## Si dangling-bond site (neighbours: two O, one Ge) near the SiO₂-on-Ge(001) interface, 1.1 Å into the amorphous SiO2 from interface 2, total charge 0, reaction: Si• + NH3 → Si-NH2 + H
r2SCAN meta-GGA results
remark: one path at one site in one model; the bonds that change differ from those named; the released atom ends up bonded, not free; not checked against measurements
energy of the transition state relative to the neutral dangling bond alone and NH3 in the gas: 0.07 eV